Calculated properties

* CoPt$_{3}$ (Pm$\bar{3}$m), (110) in-plane biaxial strain of +1%: r²SCAN (remark: doubtful: the cells may be in different spin or electronic states, so their differences needn't come from the stated change) mean in-plane stress, positive in tension 5.292 GPa
* WCo$_{4}$Rh$_{4}$ (Cm), (100) in-plane biaxial strain of +1%: SevenNet-0 (machine-learned potential) mean in-plane stress, positive in tension 3.674 GPa
* CaSb (P6$_{3}$/mmc), (0001) in-plane biaxial strain of +1.5%: HSE06 mean in-plane stress, positive in tension 1.257 GPa
* Nb3SnC (Cmcm), +1% biaxial strain in the (100) plane: PBEsol mean in-plane stress, positive in tension 1.798 GPa
* FeCo$_{2}$Ni (I$\bar{4}$m2), (001) in-plane biaxial strain of +0.8%: PBEsol (remark: doubtful) mean in-plane stress, positive in tension 2.019 GPa
* MnN (manganese mononitride) (I4/mmm), (001) in-plane biaxial strain of +2%: PBEsol mean in-plane stress, positive in tension 9.314 GPa
* GaSc$_{2}$N$_{3}$ (Cmcm), +3% (100) biaxial strain, out-of-plane dimension fixed: r²SCAN mean in-plane stress, positive in tension 10.43 GPa
* Y$_{2}$ZrIr$_{3}$ (P4/mmm), (001) in-plane biaxial strain of -2%: r²SCAN mean in-plane stress, positive in tension -5.582 GPa
* BaSbH (P1), +3% (010) biaxial strain, out-of-plane dimension fixed: PBEsol mean in-plane stress, positive in tension 1.715 GPa
* InBr (indium(I) bromide) (Cmcm), -4.5% (010) biaxial strain, out-of-plane dimension fixed: PBEsol mean in-plane stress, positive in tension -3.330 GPa
* CoNiP (P4/nmm), +1.5% biaxial strain in the (100) plane: WC mean in-plane stress, positive in tension 4.626 GPa
* Ba2HgAs2 (Cmc21), -2.4% biaxial strain in the (001) plane, other dimensions held: r²SCAN mean in-plane stress, positive in tension -2.549 GPa
* HfFe$_{2}$B$_{2}$ (I4/mmm), (001) in-plane biaxial strain of -0.75%: PBEsol mean in-plane stress, positive in tension -4.220 GPa
* MnPt$_{2}$Al (Cmmm), +3% (010) biaxial strain, out-of-plane dimension fixed: r²SCAN (remark: not the ground state) mean in-plane stress, positive in tension 10.36 GPa
* Pd$_{5}$ZnBi (P4/mmm), (001) in-plane biaxial strain of +3%: PBEsol mean in-plane stress, positive in tension 2.461 GPa
* In$_{6}$N$_{4}$PAs (P3m1), (0001) in-plane biaxial strain of +2%: PBEsol mean in-plane stress, positive in tension 3.175 GPa